With rev-vdW-DF2, we obtain for atomic H adsorbed on Mo(110) precovered with 9.1 O per nm² (1.75 nm² cell) (remark: this method missed its lab check on clean surfaces) a formation energy (against H2(g)) of -0.54 eV.
Calculations on Sr on Al's site in wurtzite AlN (P63mc) (in its lowest form at each charge) with hybrid DFT (HSE06) (remark: not checked against measurements) yield a transition level above valence band (+1/0) of 0.71 eV, a pressure coefficient of the transition level's height above the valence band (+1/0) of -1 meV/GPa and a pressure coefficient of the transition level's depth below the conduction band (+1/0) of 45 meV/GPa.
Calculations on Fe on Hf's site in monoclinic HfO2 (P21/c) (charge 0, spin 2, about C1 symmetry, nucleus: O with 1 Fe at 1.82 Å and 2 Hf at 2.13 to 2.17 Å, 1.82 Å from the atom with the most spin) with hybrid DFT (HSE06) (remark: the ground state is unsure) yield an isotropic ¹⁷O hyperfine coupling a of -6.59 MHz, an axial ¹⁷O hyperfine coupling b (A∥ = a + 2b) of 4.32 MHz, a quadrupole coupling eQVzz/h of ¹⁷O of -6.15 MHz, a field-gradient asymmetry η of 0.14, a net spin on the atom (in its Voronoi cell) of 0.050 electrons and a net s spin on the atom (in its PAW sphere) of 0.003 electrons.
With HSE06 on r2SCAN geometries, we obtain for the nearest metal to an H on metal at interstitial H (charge -1) in amorphous InGaZnO4 cooled from the melt at 270 K/ps (remark: such values missed their lab check; a learned potential made the glass; some sites aren't minima in HSE06; some sites include a lasting rearrangement of the glass; most sites probably have a lower form) a size of the quadrupole coupling C_Q of ⁶⁷Zn (mean over 14 sites where that is Zn) of 23.6 MHz, a size of the quadrupole coupling C_Q of ⁶⁷Zn (lowest of 14 sites where that is Zn) of 10.9 MHz, a size of the quadrupole coupling C_Q of ⁶⁷Zn (highest of 14 sites where that is Zn) of 49.5 MHz, a scatter (1σ) of the size of the quadrupole coupling C_Q of ⁶⁷Zn (over 14 sites where that is Zn) of 10.1 MHz, a size of the quadrupole coupling C_Q of ⁶⁷Zn (mean over the 9 sites where it's bonded to 3 O and 1 H) of 20.6 MHz and a size of the quadrupole coupling C_Q of ⁶⁷Zn (mean over the 4 sites where it's bonded to 4 O and 1 H) of 23.9 MHz.
Calculations on dimethylbis(methylcyclopentadienyl)hafnium adsorbed on amorphous SiO2 surface with an OH density of 4.1 nm⁻² (1.45 nm² cell, gas at 10 Pa) with transition-state theory on ωB97M-V//r2SCAN+rVV10 (remark: not checked against measurements; one patch of a glass that a learned potential made; the slab has a lower form) yield a log10 of the equilibrium fractional coverage by the intact molecule, ignoring reactions (250 °C) of -3.7.
Calculations on LaRu2P2 (I4/mmm) (r2SCAN structure) with HSE06 + Boltzmann transport with a constant mean free path (remark: not checked against measurements) yield a transverse orbital magnetoresistance Δρ/ρ (averaged over three axes, with field times mean free path at 100 T nm) of 0.34 %, a transverse orbital magnetoresistance Δρ/ρ (averaged over three axes, with field times mean free path at 1000 T nm) of 15 %, a longitudinal orbital magnetoresistance Δρ/ρ (averaged over three axes, with field times mean free path at 100 T nm) of 0.15 % and a longitudinal orbital magnetoresistance Δρ/ρ (averaged over three axes, with field times mean free path at 1000 T nm) of 8.0 %.
With DD-RSH-CAM, we obtain for a C_Se center in cubic ZnSe a zero phonon line (hole capture at charge -2) of 1.71 eV, a relaxation energy (hole capture at charge -2) of 0.48 eV, a mean phonon energy (hole capture at charge -2) of 33 meV, a lower bound on the Huang Rhys factor (hole capture at charge -2) of 14.6, a classical barrier to nonradiative capture (hole capture at charge -2) of 0.80 eV and an emission peak if radiative (hole capture at charge -2) of 1.24 eV.
With HSE06 on r2SCAN geometries, we obtain for an O vacancy holding one H (charge 0; as H on metal; the missing O was bonded to 2 In and 2 Zn; nearest metals In at 1.8 Å, In at 2.0 Å, In at 2.5 Å, Zn at 2.5 Å and Zn at 2.8 Å) in a-InGaZnO (In:Ga:Zn = 5:1:6) (remark: not checked against measurements; a learned potential made the glass; it may ionize in a larger cell; this form is never the stable one in HSE06) a standard deviation of the whole ESR pattern from In, Ga and H hyperfine splittings of 305.6 mT, a standard deviation of the whole ESR pattern from In, Ga and H hyperfine splittings (without the nucleus that adds most) of 86.2 mT and a participation ratio of the spin (as a share of a cell of about 160 atoms) of 0.058.
With hybrid DFT (HSE06), we obtain for the B_Si–Mn_i pair in diamond cubic Si (Fd-3m) (charge 0, spin 2, about Cs symmetry, nucleus: Si with 1 B at 2.08 Å and 3 Si at 2.39 Å, 4.32 Å from the atom with the most spin) (remark: the isotropic part lacks core polarization) a principal ²⁹Si hyperfine value (smallest in size) of -8.84 MHz, a principal ²⁹Si hyperfine value (middle in size) of -8.88 MHz and a principal ²⁹Si hyperfine value (largest in size) of -10.4 MHz.
With HISS, we obtain for an Si2=N• dangling bond near the Si3N4/Si(001) interface (3.3 Å into the amorphous Si3N4 from interface 1, total charge 0, reaction: N• + H2 → N-H + H) (remark: one path at one site in one model; the bonds that change differ from those named; an end point may not be fully relaxed; more than one step, with one saddle converged; not checked against measurements) an energy of the transition state relative to the neutral dangling bond alone and H2 in the gas of 0.62 eV.
With ωB97M-V//ωB97X-D3(BJ), we obtain for the gas-phase ion-pair formation e⁻ + NHtBu → (CH3)2CNH⁺ + CH3⁻ + e⁻ (parent molecule: tert-butylaminyl radical) (remark: not checked against measurements) a thermochemical threshold energy at 0 K of 9.56 eV.
With transition-state theory on rev-vdW-DF2//r2SCAN+rVV10, we obtain for the reaction Ru(EtCp)(dmpd) → C14H19Ru* + H* (by C-H scission; Ru(EtCp)(dmpd) = (2,4-dimethylpentadienyl)(ethylcyclopentadienyl)ruthenium) at a full inhibitor layer of butylphosphonic acid (bound by BuPO3H2 → PC4H10O3* + ½ H2; 5.7 per nm²) on clean (0001) surface of ruthenium (1.57 nm² cell, gas at 10 Pa) (remark: not checked against measurements; a surface atom is drawn up, over an unknown barrier; from a constrained structure, not a true saddle; the final products' energy is unknown; the reference layer relaxed to a lower form; with estimated vibrations) a log10 of the net rate per site in s⁻¹, ignoring competing reactions (150 °C) of -86.6, a log10 of the net rate per site in s⁻¹, ignoring competing reactions (250 °C) of -70.3 and a log10 of the net rate per site in s⁻¹, ignoring competing reactions (350 °C) of -59.1.
Calculations on an Al atom (bonded to 3 N at 1.92 to 1.93 Å; 0.0 Å from the defect's centre; 0.7 Å into the Al0.25Ga0.75N from the interface at the metal face (0001) of Al0.25Ga0.75N) at an Al dangling bond (backed by three N) (charge 0; spin moment 1 μB; 0.7 Å into the Al0.25Ga0.75N from the interface at the metal face (0001) of Al0.25Ga0.75N) in a stack of slab of Al0.25Ga0.75N with Si3N4-covered polar faces with r2SCAN ΔSCF on HSE06 geometries (remark: atoms' shifts narrowly missed their lab check; one small model of the interface; the mean of any spin-split line; the frozen core made Al's shifts 12% off in test molecules) yield a core-level Al 2p binding-energy shift (relative to the mean line inside the Al0.25Ga0.75N without the defect) of -0.19 eV.
With PBE0-D3(BJ)//ωB97X-D3(BJ), we obtain for gaseous SiH2(SMe) (name: dihydrido(methanethiolato)silicon) (remark: not checked against measurements) a vertical ionization energy of 7.87 eV, an adiabatic ionization energy of 7.04 eV, a vertical electron affinity of 0.83 eV, an adiabatic electron affinity of 1.56 eV and an anion vertical detachment energy of 2.26 eV.
Calculations on the Ag_Si defect in the terminating Si plane of the C54 TiSi2(111) surface (axes a < b < c, Ag relaxes off the site) with BEEF-vdW on rescaled rev-vdW-DF2 geometries (remark: the same calculation in rev-vdW-DF2 missed its lab check on pure metals; the clean surface is partly reconstructed) yield a substitution energy (Ag taken from solid Ag, Si returned to solid Si) of 0.58 eV and a segregation energy (from the like site 4.4 Å deep, negative if this site is favored) of -1.58 eV.
Calculations on polar o-Hf0.5Zr0.5O2 with 6.25% of the cations replaced by Lu and 1.56% of the O sites left vacant as compensation (stress-free, one quasi-random Hf15Zr15Lu2O63 cell) with HSE06 on r2SCAN+rVV10 geometries (remark: not checked against measurements) yield a calculated band gap (counting any defect levels) of 4.93 eV.